formula & system & theory & remark & valence-band maximum (VBM) position vs. that of the WZ film, with energies lined up at the anions [eV] & lowest unoccupied level with respect to that of the wurtzite film, using the anions for alignment [eV] \\
\hline
Zn-Hf co-doped h-BN-like AlN (16.7% Zn, 16.7% Hf of cation sites), constrained to be planar & εxx = εyy = +2% referred to the wurtzite phase's (0001) plane, one SQS realization, Al32Zn8Hf8N48 & HSE06 on r²SCAN+rVV10 geometries & not checked against measurements & 0.76 & -0.54 \\
layered hexagonal (held flat) AlN with Mg on 8.33% of the cation sites and Ti on 8.33% of the cation sites & clamped to the wurtzite phase's (0001) plane at +1% biaxial strain, one quasi-random Al40Mg4Ti4N48 cell & HSE06 on r²SCAN+rVV10 geometries & not checked against measurements & 1.05 & 0.12 \\
Al0.75Sc0.25N:Hf with compensating cation vacancies, layered hexagonal with the layers fixed flat, cation-site fractions 6.25% Hf and 2.08% vacant & εxx = εyy = +1% referred to the wurtzite phase's (0001) plane, one SQS realization, Al32Sc12Hf3N48 & HSE06 on r²SCAN+rVV10 geometries & not checked against measurements & 0.68 & -0.25 \\
Zn-Zr co-doped h-BN-like AlN (16.7% Zn, 16.7% Zr of cation sites), constrained to be planar & εxx = εyy = -2% referred to the wurtzite phase's (0001) plane, one SQS realization, Al32Zn8Zr8N48 & HSE06 on r²SCAN+rVV10 geometries & not checked against measurements & 0.43 & -0.24 \\
Ca-Hf co-doped h-BN-like GaN (8.33% Ca, 8.33% Hf of cation sites), constrained to be planar & εxx = εyy = +2% referred to the wurtzite phase's (0001) plane, one SQS realization, Ga40Ca4Hf4N48 & HSE06 on r²SCAN+rVV10 geometries & not checked against measurements & 0.47 & 0.25 \\